Simulation summary

Within PBEsol on HSE06 geometries, an N vacancy (charge 0; spin moment 1 μB; 4.4 Å into the GaN from the interface; nearest its centre are Ga at 1.9 Å, Ga at 1.9 Å and Ga at 1.9 Å) in a stack of SiO2 on (1-100)-oriented GaN (remark: atoms' shifts narrowly missed their lab check; one small model of the interface) is found to have an initial-state contribution to the defect-induced N 1s binding-energy shift ΔEB of an individual atom 3.2 Å from the defect center (algebraically higher of 2 distinct shifts at that distance) of 0.05 eV, an initial-state contribution to the defect-induced Ga 2p binding-energy shift of an atom 3.2 Å from the defect's center of -0.04 eV and an initial-state contribution to the defect-induced N 1s binding-energy shift of an atom 3.3 Å from the defect's center of -0.05 eV.

Within LAK on r²SCAN geometries, an In atom (bonded to 5 O; to 6 O without the defect; 2.28 Å from the defect) at an O vacancy with one H 2.3 Å away (charge -1; as H on metal; the missing O was bonded to 3 In and 1 Ga; the metals nearest to the vacant site are Ga at 1.8 Å, In at 2.1 Å, In at 2.3 Å, In at 2.7 Å and Zn at 3.0 Å) in amorphous oxide with a metal composition of In:Ga:Zn = 3:1:2 (remark: such values missed their lab check, which had only other elements; a learned potential made the glass; the structure isn't a minimum in HSE06; it may ionize in a larger cell; metals trap two of the electrons, and in HSE06 such forms are almost never as stable as charge +1; the sign means little, as η is near 1) is found to have an indium-115 quadrupolar coupling C_Q of -113 MHz.

the reaction CHCHCHCCH* → CHCHCH* + CHC* on Al-terminated NiAl(100) was studied in RPBE//rev-vdW-DF2, where its activation energy from the adsorbed reactant equals 1.62 eV.

The reaction O-H* + O-Sn(OMe)3* → (O)2Sn(OMe)2* + MeOH (later ligand exchange; following O-H* + Sn(OMe)4 → O-Sn(OMe)3* + MeOH; the grafted Sn is bonded to one O and one OH of the surface) on hydroxylated rutile-phase SnO2(110) bearing 4.7 terminal and 4.7 bridging OH groups per nm² (cell cross-section 1.29 nm² parallel to the surface) was studied in transition-state theory on RPBE//r²SCAN+rVV10 (remark: r2SCAN+rVV10 missed its lab check on barriers; a lower path may exist; sensitive to the slab's thickness; the starting surface has a lower form), where its log10 of the rate coefficient for crossing the barrier, in s⁻¹, at 100 °C equals 6.4, its log10 of the rate coefficient for crossing the barrier, in s⁻¹, at 200 °C equals 7.7, its log10 of the rate coefficient for crossing the barrier, in s⁻¹, at 300 °C equals 8.6 and its log10 of the rate coefficient for crossing the barrier, in s⁻¹, at 400 °C equals 9.2.

Within ωB97M-V//ωB97X-D3(BJ), the homogeneous gas reaction in which YCl3 and SiH2I2 swap ligands to yield YCl2I and SiH2ClI is found to have an Eckart tunnelling correction κ for the highest-energy TS at 100 °C of 1, an Eckart tunnelling correction κ for the highest-energy TS at 200 °C of 1, an Eckart tunnelling correction κ for the highest-energy TS at 300 °C of 1 and an Eckart tunnelling correction κ for the highest-energy TS at 400 °C of 1.

Within PBE0-D3(BJ)/SMD//B3LYP-D4 with 12 explicit outer waters, the formation of [Sn(NH2OH)2(H2O)2]²⁺ from [Sn(NH2OH)(H2O)4]²⁺ and NH2OH with release of 2 H2O in aqueous solution (ligand, in any protonation state: hydroxylamine) (remark: the same calculation in ωB97M-V/SMD missed its lab check; the method's mean absolute error on like measurements is 3.3 log units) is found to have a lg K for complex formation at 25 °C of 7.4.

the reaction Rh(hfac)(CO)2* → Rh(CO)2* + hfac* on Rh(111) precovered with 2.5 I per nm² (1.57 nm² cell, hfac: hexafluoroacetylacetonate) was studied in harmonic transition-state theory on optB88-vdW//rev-vdW-DF2 (remark: the same calculation in rev-vdW-DF2 missed its lab check on clean surfaces' barriers; the barrier may be too high, as the path starts above the reactants' lowest state), where its log10 k_fwd (s⁻¹) at 200 °C equals 2.9, its log10 k_fwd (s⁻¹) at 300 °C equals 4.8, its log10 k_fwd (s⁻¹) at 400 °C equals 6.2 and its log10 of the probability of reaction per impinging gas molecule at 300 °C, provided the layer does not block it equals 0.0.

Within r2SCAN, an added fluorine atom in amorphous Al60Ti40 (individual cell, minimum-energy site, local environment: Ti at 2.00, 2.03, 2.06, 2.08 Å) (remark: a learned potential made the glass) is found to have a F Bader charge of -0.87 e, a F partial volume (approx.) of 7.9 Å^3, a change in total magnetic moment of the supercell when F is added of 0.03 μB and a largest displacement magnitude among host atoms (on Ti) of 0.53 Å.

Within DD-RSH-CAM, vanadium incorporated on the Si sublattice in zircon-type hafnium silicate (remark: this method missed its lab check) is found to have a maximum stable charge state, q_max of 1 e.

Within r2SCAN, a Ga atom (bonded to 4 O; 3.37 Å from the defect) at an O vacancy holding one H (charge -1; as H on metal; the missing O was bonded to 1 In and 3 Ga; nearest metals Ga at 1.7 Å, Ga at 1.9 Å, Ga at 2.2 Å, In at 2.5 Å and Ga at 3.4 Å) in a-In-Ga-O (cation ratio In:Ga = 1:2) (remark: not checked against measurements; a learned potential made the glass; it may ionize in a larger cell; metals trap two of the electrons, and in HSE06 such forms are almost never as stable as charge +1; without the cell's charged background, about 0.2 eV higher per unit of positive charge; with the core hole its sign may differ) is found to have a ΔEB(Ga 1s, initial state) with respect to the pristine-film Ga average of 0.38 eV and an initial-state Ga 1s core-level binding energy shift relative to the same atom in the defect-free structure of 0.09 eV.

Within r²SCAN+rVV10, the band of the Mo-Cl stretch of Cl bonded to Mo (one mode per cell) at the reacting site after the step MoO2Cl2 → MoO2Cl* + Cl* on uncovered (110) face of tungsten (cell covering 1.1 square nanometres) (remark: not checked against measurements; the product may have lower forms) is found to have a per-cell infrared absorption intensity for light polarized normal to the surface of 35 km/mol.

the fourth transition state in the aqueous cleavage of the Si-O bond of Si(C6H5)(OH)2-OSiH3 (a cluster model of a low-k film or a silane's monolayer) by HF with H3O⁺ (3 further explicit waters, etchant at 1 mol/L, its parts already together, associative path; at this point: Si-O breaks) was studied in B3LYP-D4/C-PCM, where its silicon–oxygen separation along the bond to the leaving group equals 2.327 Å and its imaginary frequency magnitude equals 130 1/cm.

A Zn atom (bonded to 4 O; 3.30 Å from the defect) at interstitial H (charge +1; as a hydroxyl; nearest metals Zn at 2.3 Å, Zn at 2.4 Å, Zn at 2.8 Å, Zn at 2.8 Å and Zn at 2.8 Å) in a-In-Zn-O (cation ratio In:Zn = 1:5) was studied in r2SCAN (remark: not checked against measurements; a learned potential made the glass; without the cell's charged background, about 0.2 eV higher per unit of positive charge; with the core hole its sign may differ), where its ΔEB(Zn 1s, initial state) with respect to the pristine-film Zn average equals 0.28 eV and its initial-state Zn 1s core-level binding energy shift relative to the same atom in the defect-free structure equals 0.09 eV.

Within HSE06-D3(BJ)//r²SCAN+rVV10, the reaction O-ZnCl* + H2O → O-Zn(OH)* + HCl (co-reactant's ligand exchange; following O-H* + ZnCl2 → O-ZnCl* + HCl; the grafted Zn is bonded to one O and one OH of the surface) on hydroxylated wurtzite ZnO(0001), with 5.6 bridging OH per nm² (1.08 nm² cell) (remark: r2SCAN+rVV10 missed its lab check on barriers; a higher saddle may lie on the way; a lower path may exist; other bonds change too; the barrier may be largely the molecule's release from another site; the polar slab has an unscreened field; the products lie above the transition state; the reference surface relaxed to a lower form; the saddle covers only part of the step; the surface rearranged as it relaxed) is found to have an activation energy from the adsorbed state of 1.12 eV, a relative energy of the TS (separated reactants = 0) of -0.34 eV and an overall activation energy (maximum energy increase from any state to any later state, including desorption) of 2.61 eV.

a vacuum-separated ZrO2 (101) slab containing 8 cation planes and constructed from the non-centrosymmetric orthorhombic structure (space group Pca2_1) (top and bottom surfaces each with 3 NH replacing oxygen per 37 Å² cell, polar direction c) was studied in r²SCAN+rVV10 (remark: not checked against measurements; it may have no barrier to the lower form; only metastable), where its mean QTAIM charge of the cations in cation plane 1 from the surface at the positive end of the polarization equals 2.50 e, its mean QTAIM charge of the cations in cation plane 2 from the surface at the positive end of the polarization equals 2.60 e, its mean QTAIM charge of the cations in cation plane 3 from the surface at the positive end of the polarization equals 2.66 e, its mean QTAIM charge of the cations in cation plane 4 from the surface at the positive end of the polarization equals 2.68 e, its mean QTAIM charge of the cations in cation plane 5 from the surface at the positive end of the polarization equals 2.68 e and its mean QTAIM charge of the cations in cation plane 6 from the surface at the positive end of the polarization equals 2.68 e.

cleavage of iodine from surface-bound SiClI, with SiCl and I both staying adsorbed, on Mo5Si3(110) terminated by silicon was studied in harmonic transition-state theory on RPBE//rev-vdW-DF2, where its log10 k_fwd (s⁻¹) at 200 °C equals 8.8, its log10 k_fwd (s⁻¹) at 300 °C equals 9.5, its log10 k_fwd (s⁻¹) at 400 °C equals 9.9 and its lg(k_rev/s⁻¹) at 300 °C, site-normalised, unit coverages equals 4.7.